Calculated properties

We ran r2SCAN+U on tetragonal NiO4Sb in #109 and found that its average volume of nickel atoms by Bader partitioning is 7.7 Å^3, its average volume of antimony atoms by Bader partitioning is 8.9 Å^3 and its average volume of oxygen atoms by Bader partitioning is 11.8 Å^3.
When cubic B6Fe22Mg in #225 is calculated with r2SCAN, the zz component of the Mg electric-field-gradient tensor in its principal axis system is 0.00 ×10²¹ V/m², the zz component of the B electric-field-gradient tensor in its principal axis system is 0.36 ×10²¹ V/m², the asymmetry parameter η of the B EFG tensor is 0.00, the B quadrupolar coupling magnitude is 0.350 MHz and the highest zero-field quadrupole resonance frequency of the B nuclei is 0.175 MHz.
We ran r2SCAN on tetragonal CuMn3Ni12 in #123 and found that its calculated band gap E_g is 0.00 eV.
We ran r2SCAN on orthorhombic CoNiRhV in #47 and found that its V 3d PDOS per atom integrated over occupied states is 3.8, its centroid of the occupied V 3d PDOS (E_F = 0) is -2.80 eV, its Co 3d PDOS per atom integrated over occupied states is 7.8, its centroid of the occupied Co 3d PDOS (E_F = 0) is -2.63 eV, its Ni 3d PDOS per atom integrated over occupied states is 8.8 and its centroid of the occupied Ni 3d PDOS (E_F = 0) is -2.36 eV.
When monoclinic CsS4SiY in #4 is calculated with r2SCAN+rVV10 shifted to the HSE06 gap, the long-wavelength refractive index is 2.13, the ε_inf is 4.54, the RI at 589 nm is 2.20, the Δn (long-wavelength limit) is 0.063, the 589 nm birefringence is 0.077 and the Abbe's number is 22.
When HfTaMn in Imma is calculated with r2SCAN, the ε_2^inter(0.5 eV) is 44, the ε_2^inter(0.75 eV) is 41, the ε_2^inter(1 eV) is 40, the ε_2^inter(1.25 eV) is 35, the ε_2^inter(1.5 eV) is 30 and the ε_2^inter(2 eV) is 31.
We ran HSE06 on monoclinic Ba2Nb2O7 in #12 and found that its calculated band gap E_g is 5.81 eV.
When monoclinic CrSbSe3 in #11 is calculated with r2SCAN+rVV10, the K/μ is 1.91, the longitudinal sound velocity is 3.28 km/s, the S-wave velocity V_S is 1.82 km/s, the mean sound velocity v_m is 2.03 km/s, the characteristic Debye temperature Θ is 209 K and the κ_L,min is 0.46 W/(m·K).
We ran r2SCAN on tetragonal CLa2SnSr in #123 and found that its CIELAB lightness L* is 70, its a* (CIELAB colour) is 1, its color parameter b* is -6 and its C*_ab is 6.
We ran r2SCAN on tetragonal CoPd3Pt4 in #139 and found that its Fermi-level DOS including spin-orbit effects is 0.83 per eV per atom.
We ran r2SCAN+rVV10 on monoclinic Ba4SSeTe2 in #10 and found that its C11 is 63.8 GPa, its C12 is 20.3 GPa, its C13 is 27.7 GPa, its C22 is 63.8 GPa, its C23 is 27.8 GPa and its C33 is 56.2 GPa.
We ran r2SCAN on Ni12AlB5 in Immm and found that its PDOS(E_F) of nickel 3d orbitals per eV per atom of Ni is 0.47, its PDOS(E_F) of aluminum 3p orbitals per eV per atom of Al is 0.24 and its PDOS(E_F) of boron 2p orbitals per eV per atom of B is 0.21.
We ran r2SCAN on Ca2Pt3AgSi4 in P-4m2 and found that its volume-normalized absorption cross section of a small nanosphere in water (400–700 nm) is 31 μm²/μm³ and its volume-normalized absorption cross section of a small nanosphere in water (700–1350 nm) is 4.6 μm²/μm³.
We ran r2SCAN on hexagonal PdPt2Zn3Zr3 in #189 and found that its plasma energy ħω_p is 3.76 eV, its root-mean-square Fermi velocity is 4.05 ×10⁵ m/s, its resistivity–mean free path product (ρλ) is 15.0 ×10⁻¹⁶ Ω m², its minimum plasma frequency is 3.02 eV, its highest plasma frequency ω_p in any direction is 4.92 eV and its resistivity scaling figure of merit ρλ for the best axis is 9.81 ×10⁻¹⁶ Ω m².
When NiAs-type MnSe is calculated with r2SCAN shifted to the HSE06 gap, the calculated absorption onset relative to the band gap is 0.58 eV, the direct-transition absorption onset at α = 10 × 10⁴ cm⁻¹ is 2.82 eV, the direct contribution to the absorption coefficient at 589 nm is 0.00 per μm and the maximum theoretical PV efficiency for a 0.5-micrometer-thick absorber (direct absorption only) is 6.7 %.
When Y2AlSn2 in Immm is calculated with r2SCAN, the CIELAB lightness L* is 76, the a* (CIELAB colour) is 2, the color parameter b* is 0.00 and the C*_ab is 2.
We ran r2SCAN shifted to the HSE06 gap on orthorhombic LuO9Ta3 in #62 and found that its long-wavelength refractive index is 2.18, its ε_inf is 4.77, its RI at 589 nm is 2.24, its Δn (long-wavelength limit) is 0.070, its 589 nm birefringence is 0.081 and its Abbe's number is 32.
When monoclinic C16H14BaO8 in #15 is calculated with r2SCAN+rVV10, the H–O nearest-neighbor distance is 0.97 angstrom, the H–C nearest-neighbor distance is 1.08 angstrom, the C–O nearest-neighbor distance is 1.22 angstrom, the shortest C–C distance is 1.39 angstrom and the Ba–O nearest-neighbor distance is 2.71 angstrom.
We ran r2SCAN on monoclinic AcLiO4Te in #11 and found that its ⟨q_Bader⟩(Li) is 0.90 e, its ⟨q_Bader⟩(Ac) is 2.30 e, its ⟨q_Bader⟩(Te) is 2.29 e and its ⟨q_Bader⟩(O) is -1.37 e.
When triclinic C14H11CrNO2 in #2 is calculated with r2SCAN+rVV10, the ⟨q_Bader⟩(N) is -1.31 e, the ⟨q_Bader⟩(H) is 0.08 e, the ⟨q_Bader⟩(Cr) is 1.21 e, the ⟨q_Bader⟩(C) is 0.12 e and the ⟨q_Bader⟩(O) is -1.25 e.
We ran r2SCAN+rVV10 on monoclinic CuHgS2Tl in #13 and found that its zz component of the S electric-field-gradient tensor in its principal axis system is 6.78 ×10²¹ V/m², its asymmetry parameter η of the S EFG tensor is 0.39, its S quadrupolar coupling magnitude is 11.4 MHz and its highest zero-field quadrupole resonance frequency of the S nuclei is 5.83 MHz.
We ran r2SCAN on orthorhombic AlSc2Zn3 in #69 and found that its Sc 3d PDOS per atom integrated over occupied states is 2.1, its centroid of the occupied Sc 3d PDOS (E_F = 0) is -1.63 eV, its Zn 3d PDOS per atom integrated over occupied states is 9.9, its centroid of the occupied Zn 3d PDOS (E_F = 0) is -7.37 eV, its Al 3p PDOS per atom integrated over occupied states is 3.2 and its centroid of the occupied Al 3p PDOS (E_F = 0) is -2.54 eV.
When LuRuGe in Pnma is calculated with r2SCAN, the mean imaginary dielectric constant ε₂ due to interband transitions at wavelengths of 800 to 2500 nm is 26.
When tetragonal Co5TaV2 in #139 is calculated with r2SCAN, the ⟨q_Bader⟩(Ta) is 1.10 e, the ⟨q_Bader⟩(V) is 0.96 e and the ⟨q_Bader⟩(Co) is -0.61 e.
When monoclinic PmSe3Tl3 in #11 is calculated with HSE06 (remark: 4f levels left out), the calculated band gap E_g is 1.46 eV.
We ran r2SCAN+rVV10 on NbICl3 in Immm and found that its cell volume per atom is 28.3 Å³ per atom.
When monoclinic Cl2O3Rb8 in #12 is calculated with r2SCAN+rVV10, the conduction-band effective mass at 21° from [101] is 0.48 m0 and the electron effective mass perpendicular to that direction is 0.45 m0.
When tetragonal CoCrV in #129 is calculated with r2SCAN, the reflectance (λ = 450 nm) is 59 %, the reflectance (λ = 550 nm) is 60 %, the reflectance (λ = 633 nm) is 58 % and the reflectance (λ = 650 nm) is 58 %.
When monoclinic MoO6Y2 in #15 is calculated with r2SCAN, the K/μ is 2.20, the longitudinal sound velocity is 6.15 km/s, the S-wave velocity V_S is 3.27 km/s, the mean sound velocity v_m is 3.65 km/s, the characteristic Debye temperature Θ is 466 K and the κ_L,min is 1.3 W/(m·K).
When cubic Ag6CaY in #200 is calculated with r2SCAN, the zz component of the Ca electric-field-gradient tensor in its principal axis system is 0.00 ×10²¹ V/m², the zz component of the Y electric-field-gradient tensor in its principal axis system is 0.00 ×10²¹ V/m², the zz component of the Ag electric-field-gradient tensor in its principal axis system is -7.33 ×10²¹ V/m² and the asymmetry parameter η of the Ag EFG tensor is 0.24.
We ran r2SCAN on monoclinic Ca11Mn2N10 in #8 and found that its shear modulus G is 30.2 GPa, its tensile modulus is 77.7 GPa, its Poisson's ratio is 0.29, its volumetric mass density is 2.84 g/cc, its bulk modulus under hydrostatic loading is 60.0 GPa and its universal elastic anisotropy (A_U) is 0.73.
When orthorhombic CrF11Sn2 in #45 is calculated with HSE06, the calculated band gap E_g is 4.32 eV.